Simulation summary

When gaseous MgI (name: magnesium monoiodide) is calculated with ωB97M-V//ωB97X-D3(BJ), the Mg(3s) character of the hole left by vertical ionisation is 69 %, the I(5p) character of the hole left by vertical ionisation is 20 %, the portion of the vertically ionised orbital falling outside the shells occupied in the free atoms is 9 % and the r.m.s. radius of the orbital that loses an electron on vertical ionisation is 2.1 Å.